First-principles data

| Crystal | Space group | System | Theory | Result |
|---|---|---|---|---|
| PdCu2In | P4/mmm | neutral Cu-on-Pd antisite, 32-atom cell, from the pure elements | DFT-PBEsol | defect formation enthalpy ΔH_f 1.01 eV |
| Nb₃TiC₂N₂ | I4/mmm, #139 | - | DFT-PBEsol | electronic DOS in a window of about ±0.4 eV centered on the Fermi energy 0.408 states/eV per atom |
| Ga₅P₄Sb(100) surface | I-4, #82 | 4.4 Å thin film | DFT-r2SCAN | average nearest-neighbor distance ⟨d_NN⟩ 2.375 Å; film thickness t from the outermost nuclear positions 3.785 Å; minimum interatomic distance 2.150 Å |
| ZnSnAsSb | I212121 | - | DFT-r2SCAN | lattice parameter a 6.096 Å; lattice parameter b 6.098 Å; c lattice constant 12.21 Å |